First-principles data

Formula & Space group & Method & Result \\
\hline
RbGaPaBr6 & P-31c & r2SCAN+rVV10 & EFG Vzz (Rb) 0.95 ×10²¹ V/m²; EFG asymmetry parameter η at the Rb site 0.00; modulus of the rubidium nuclear quadrupole coupling e²Qq/h 3.08 MHz; maximum rubidium nuclear quadrupole resonance (NQR) frequency 1.54 MHz; EFG Vzz (Ga) 0.38 ×10²¹ V/m²; EFG asymmetry parameter η at the Ga site 0.00 \\
Ba3CaPt & Pm-3m & r²SCAN & EFG Vzz (Ba) -7.91 ×10²¹ V/m²; EFG asymmetry parameter η at the Ba site 0.00; modulus of the barium nuclear quadrupole coupling e²Qq/h 45.1 MHz; maximum barium nuclear quadrupole resonance (NQR) frequency 22.6 MHz; EFG Vzz (Ca) 0.00 ×10²¹ V/m²; EFG Vzz (Pt) 0.00 ×10²¹ V/m² \\
triclinic C10H5ClO3 & P-1 & r2SCAN+rVV10 & EFG Vzz (Cl) 34.7 ×10²¹ V/m²; EFG asymmetry parameter η at the Cl site 0.13; modulus of the chlorine nuclear quadrupole coupling e²Qq/h 68.5 MHz; maximum chlorine nuclear quadrupole resonance (NQR) frequency 34.4 MHz \\
orthorhombic thallium rhodium uranium selenide TlRhUSe3 & Cmcm & r2SCAN+rVV10 & EFG Vzz (Tl) -2.29 ×10²¹ V/m²; EFG asymmetry parameter η at the Tl site 0.08; EFG Vzz (Rh) -10.6 ×10²¹ V/m²; EFG asymmetry parameter η at the Rh site 0.67 \\
orthorhombic gallium chromium plutonium oxide Ga2CrPuO8 & Cmmm & r2SCAN+U & EFG Vzz (Ga) -2.41 ×10²¹ V/m²; EFG asymmetry parameter η at the Ga site 0.35; modulus of the gallium nuclear quadrupole coupling e²Qq/h 9.94 MHz; maximum gallium nuclear quadrupole resonance (NQR) frequency 5.08 MHz; EFG Vzz (Cr) 6.27 ×10²¹ V/m²; EFG asymmetry parameter η at the Cr site 0.99 \\
monoclinic lithium scandium indium oxide Li2ScInO4 & P2/m & r²SCAN & EFG Vzz (Sc) -1.32 ×10²¹ V/m²; EFG asymmetry parameter η at the Sc site 0.75; modulus of the scandium nuclear quadrupole coupling e²Qq/h 7.04 MHz; maximum scandium nuclear quadrupole resonance (NQR) frequency 1.42 MHz; EFG Vzz (In) 3.96 ×10²¹ V/m²; EFG asymmetry parameter η at the In site 0.06 \\
orthorhombic Ba2OS & Pnma & r2SCAN+rVV10 & EFG Vzz (O) -1.98 ×10²¹ V/m²; EFG asymmetry parameter η at the O site 0.93; modulus of the oxygen nuclear quadrupole coupling e²Qq/h 1.23 MHz; maximum oxygen nuclear quadrupole resonance (NQR) frequency 0.329 MHz; EFG Vzz (S) -1.65 ×10²¹ V/m²; EFG asymmetry parameter η at the S site 0.78 \\
TbH2Br & R-3m & r2SCAN+rVV10 & EFG Vzz (Br) 3.67 ×10²¹ V/m²; EFG asymmetry parameter η at the Br site 0.00; modulus of the bromine nuclear quadrupole coupling e²Qq/h 27.4 MHz; maximum bromine nuclear quadrupole resonance (NQR) frequency 13.7 MHz \\
cubic intermetallic Ba2Sr6RhAu & Fm-3m & r²SCAN & EFG Vzz (Au) 0.00 ×10²¹ V/m² \\
tetragonal hafnium iron aluminum boride Hf2Fe5AlB2 & P4/mbm & r²SCAN & EFG Vzz (Hf) 8.08 ×10²¹ V/m²; EFG asymmetry parameter η at the Hf site 0.86; modulus of the hafnium nuclear quadrupole coupling e²Qq/h 659 MHz; maximum hafnium nuclear quadrupole resonance (NQR) frequency 130 MHz; EFG Vzz (Al) 0.47 ×10²¹ V/m²; EFG asymmetry parameter η at the Al site 0.00 \\
Li2Mn2As2H & I4/mmm & r²SCAN & EFG Vzz (Li) -0.04 ×10²¹ V/m²; EFG asymmetry parameter η at the Li site 0.00; modulus of the lithium nuclear quadrupole coupling e²Qq/h 0.039 MHz; maximum lithium nuclear quadrupole resonance (NQR) frequency 0.020 MHz; EFG Vzz (Mn) -3.47 ×10²¹ V/m²; EFG asymmetry parameter η at the Mn site 0.13 \\
KNbOBr2Cl2 & C2 & r2SCAN+rVV10 & EFG Vzz (K) 0.47 ×10²¹ V/m²; EFG asymmetry parameter η at the K site 0.12; modulus of the potassium nuclear quadrupole coupling e²Qq/h 0.680 MHz; maximum potassium nuclear quadrupole resonance (NQR) frequency 0.341 MHz; EFG Vzz (Nb) -13.4 ×10²¹ V/m²; EFG asymmetry parameter η at the Nb site 0.39 \\
tetragonal Y5Se4S & I4/mmm & r²SCAN & EFG Vzz (S) -2.04 ×10²¹ V/m²; EFG asymmetry parameter η at the S site 0.00; modulus of the sulfur nuclear quadrupole coupling e²Qq/h 3.42 MHz; maximum sulfur nuclear quadrupole resonance (NQR) frequency 1.71 MHz \\
CaRuSi2 & P21/m & r²SCAN & EFG Vzz (Ca) 0.26 ×10²¹ V/m²; EFG asymmetry parameter η at the Ca site 0.54; modulus of the calcium nuclear quadrupole coupling e²Qq/h 0.255 MHz; maximum calcium nuclear quadrupole resonance (NQR) frequency 0.053 MHz; EFG Vzz (Ru) 4.41 ×10²¹ V/m²; EFG asymmetry parameter η at the Ru site 0.30 \\
orthorhombic tungsten ruthenium boride WRuB & Pnma & r²SCAN & EFG Vzz (W) 13.3 ×10²¹ V/m²; EFG asymmetry parameter η at the W site 0.43; EFG Vzz (Ru) -6.85 ×10²¹ V/m²; EFG asymmetry parameter η at the Ru site 0.21; modulus of the ruthenium nuclear quadrupole coupling e²Qq/h 76.2 MHz; maximum ruthenium nuclear quadrupole resonance (NQR) frequency 22.7 MHz \\
Ni4Cu & I4/m & r²SCAN & EFG Vzz (Ni) 1.34 ×10²¹ V/m²; EFG asymmetry parameter η at the Ni site 0.83; modulus of the nickel nuclear quadrupole coupling e²Qq/h 5.24 MHz; maximum nickel nuclear quadrupole resonance (NQR) frequency 2.91 MHz; EFG Vzz (Cu) -0.28 ×10²¹ V/m²; EFG asymmetry parameter η at the Cu site 0.00 \\
monoclinic rubidium lithium protactinium sulfide Rb2Li2PaS4 & C2/m & r2SCAN+rVV10 & EFG Vzz (Rb) -2.40 ×10²¹ V/m²; EFG asymmetry parameter η at the Rb site 0.08; modulus of the rubidium nuclear quadrupole coupling e²Qq/h 7.75 MHz; maximum rubidium nuclear quadrupole resonance (NQR) frequency 3.88 MHz; EFG Vzz (Li) -0.048 ×10²¹ V/m²; EFG asymmetry parameter η at the Li site 0.88 \\
monoclinic indium vanadium telluride InVTe3 & P21/m & r2SCAN+rVV10 & EFG Vzz (In) -11.1 ×10²¹ V/m²; EFG asymmetry parameter η at the In site 0.15; modulus of the indium nuclear quadrupole coupling e²Qq/h 208 MHz; maximum indium nuclear quadrupole resonance (NQR) frequency 34.6 MHz; EFG Vzz (V) 3.61 ×10²¹ V/m²; EFG asymmetry parameter η at the V site 0.24 \\
hexagonal barium yttrium silicide BaY2Si6 & P6/mmm & r²SCAN & EFG Vzz (Ba) 6.15 ×10²¹ V/m²; EFG asymmetry parameter η at the Ba site 0.00; modulus of the barium nuclear quadrupole coupling e²Qq/h 35.1 MHz; maximum barium nuclear quadrupole resonance (NQR) frequency 17.5 MHz; EFG Vzz (Y) -1.65 ×10²¹ V/m²; EFG asymmetry parameter η at the Y site 0.00 \\
LaCoNiP2 & I-4m2 & r²SCAN & EFG Vzz (La) -0.70 ×10²¹ V/m²; EFG asymmetry parameter η at the La site 0.00; modulus of the lanthanum nuclear quadrupole coupling e²Qq/h 3.49 MHz; maximum lanthanum nuclear quadrupole resonance (NQR) frequency 0.747 MHz; EFG Vzz (Co) -2.98 ×10²¹ V/m²; EFG asymmetry parameter η at the Co site 0.00 \\
monoclinic strontium manganese phosphide SrMn3P2 & C2/m & r²SCAN & EFG Vzz (Sr) -4.26 ×10²¹ V/m²; EFG asymmetry parameter η at the Sr site 0.85; modulus of the strontium nuclear quadrupole coupling e²Qq/h 31.4 MHz; maximum strontium nuclear quadrupole resonance (NQR) frequency 4.91 MHz \\
Tl2Ru2O7 & Fd-3m & r²SCAN & EFG Vzz (Tl) -26.6 ×10²¹ V/m²; EFG asymmetry parameter η at the Tl site 0.22; EFG Vzz (Ru) -12.6 ×10²¹ V/m²; EFG asymmetry parameter η at the Ru site 0.19; modulus of the ruthenium nuclear quadrupole coupling e²Qq/h 141 MHz; maximum ruthenium nuclear quadrupole resonance (NQR) frequency 41.9 MHz \\
monoclinic tantalum cobalt arsenide Ta2CoAs & P21/m & r²SCAN & EFG Vzz (Co) -4.60 ×10²¹ V/m²; EFG asymmetry parameter η at the Co site 0.41; modulus of the cobalt nuclear quadrupole coupling e²Qq/h 46.7 MHz; maximum cobalt nuclear quadrupole resonance (NQR) frequency 9.83 MHz; EFG Vzz (As) -0.80 ×10²¹ V/m²; EFG asymmetry parameter η at the As site 0.94 \\
monoclinic KDySiS4 & P21 & r²SCAN & EFG Vzz (K) 0.87 ×10²¹ V/m²; EFG asymmetry parameter η at the K site 0.42; modulus of the potassium nuclear quadrupole coupling e²Qq/h 1.27 MHz; maximum potassium nuclear quadrupole resonance (NQR) frequency 0.653 MHz; EFG Vzz (Si) -1.09 ×10²¹ V/m²; EFG asymmetry parameter η at the Si site 0.61 \\
Y3Ir2 & R-3c & r²SCAN & EFG Vzz (Y) 7.76 ×10²¹ V/m²; EFG asymmetry parameter η at the Y site 0.62 \\
cubic intermetallic Ba12CaAg6 & Im-3 & r²SCAN & EFG Vzz (Ba) -3.00 ×10²¹ V/m²; EFG asymmetry parameter η at the Ba site 0.65; modulus of the barium nuclear quadrupole coupling e²Qq/h 17.1 MHz; maximum barium nuclear quadrupole resonance (NQR) frequency 9.14 MHz; EFG Vzz (Ca) 0.00 ×10²¹ V/m²; EFG Vzz (Ag) 7.64 ×10²¹ V/m² \\
Cd2SiTe4 & I-42m & r2SCAN+rVV10 & EFG Vzz (Cd) 0.37 ×10²¹ V/m²; EFG asymmetry parameter η at the Cd site 0.00; EFG Vzz (Si) 0.65 ×10²¹ V/m²; EFG asymmetry parameter η at the Si site 0.00; EFG Vzz (Te) 37.5 ×10²¹ V/m²; EFG asymmetry parameter η at the Te site 0.60 \\
tetragonal Ba3GaO4F & I4/mcm & r²SCAN & EFG Vzz (Ga) -3.64 ×10²¹ V/m²; EFG asymmetry parameter η at the Ga site 0.00; modulus of the gallium nuclear quadrupole coupling e²Qq/h 15.1 MHz; maximum gallium nuclear quadrupole resonance (NQR) frequency 7.53 MHz; EFG Vzz (O) 4.76 ×10²¹ V/m²; EFG asymmetry parameter η at the O site 0.54 \\
YPd6Ge & P4/mmm & r²SCAN & EFG Vzz (Y) 0.97 ×10²¹ V/m²; EFG asymmetry parameter η at the Y site 0.00; EFG Vzz (Ge) -1.68 ×10²¹ V/m²; EFG asymmetry parameter η at the Ge site 0.00; modulus of the germanium nuclear quadrupole coupling e²Qq/h 7.98 MHz; maximum germanium nuclear quadrupole resonance (NQR) frequency 1.33 MHz \\
orthorhombic lead zirconium fluoride Pb2ZrF8 & Pnma & r²SCAN & EFG Vzz (Zr) 4.11 ×10²¹ V/m²; EFG asymmetry parameter η at the Zr site 0.52; modulus of the zirconium nuclear quadrupole coupling e²Qq/h 17.5 MHz; maximum zirconium nuclear quadrupole resonance (NQR) frequency 5.01 MHz \\
orthorhombic promethium manganese oxide PmMnO3 & Pnma & r2SCAN+U & EFG Vzz (Mn) -0.77 ×10²¹ V/m²; EFG asymmetry parameter η at the Mn site 0.23; modulus of the manganese nuclear quadrupole coupling e²Qq/h 6.15 MHz; maximum manganese nuclear quadrupole resonance (NQR) frequency 1.83 MHz \\
rhombohedral lead indium bromide PbIn2Br6 & R3 & r2SCAN+rVV10 & EFG Vzz (Pb) -4.30 ×10²¹ V/m²; EFG asymmetry parameter η at the Pb site 0.00 \\